First-principles data

Formula & System & Theory & Remark & BE(C 1s) relative to the Fermi edge with single-line experimental calibration [eV] \\
\hline
pristine W(110) & C atom (bonded to 3 H and Al, and to W of the surface) of intact adsorbed AlMe2Cl, at a coverage of 0.88/nm² & PBEsol ΔSCF on r2SCAN+rVV10 geometries & its lab check passed, but had no case like this; at best metastable, as a reacted form is lower & 283.45 \\